crystal, symmetry, system, method, electronic density of states near the Fermi level (within about 0.2 eV) [states/eV per atom], mean Fermi velocity ⟨vF⟩ [10⁵ m/s]
ZnGeN₂ (zinc germanium nitride), "P-6m2, hexagonal", at the lattice parameters of ZnSiN₂, PBEsol+D3+SOC, 0.274, 4.444